Computed values

Task: estimate the PBE result for NiSnP₂O₈ (#12) (remark: doubtful).
Answer: conduction-band effective mass 3.67 mₑ

Task: estimate the LAK result for alpha-aluminium oxide ((0001)-plane biaxial strain: -1.2%).
Answer: conduction-band effective mass 0.39 mₑ

Task: estimate the r2SCAN result for Al₂Si₂O₇ (#227) (pressurized to 6 GPa).
Answer: conduction-band effective mass 0.39 mₑ

Q: What does LDA+SOC give for a freestanding sheet of LiBiBr₄?
A: The conduction-band effective mass is 0.47 mₑ.

Q: What does WC give for CaCdPF (#129)?
A: The conduction-band effective mass is 0.23 mₑ.

Q: What does PBE+D3(BJ) give for ReVS₃Te (#31) (remark: doubtful: the gap is so narrow that the bands may be inverted)?
A: The conduction-band effective mass is 0.51 mₑ.

Q: What does PBEsol give for Sc₂AlN₃ (#12) (under uniaxial strain of -3% in the [100] direction) (remark: doubtful: the gap is so narrow that the bands may be inverted)?
A: The conduction-band effective mass is 0.25 mₑ.

Task: estimate the PBE result for barium aluminum niobate (Ba₂AlNbO₆) (#123) (remark: doubtful).
Answer: conduction-band effective mass 0.43 mₑ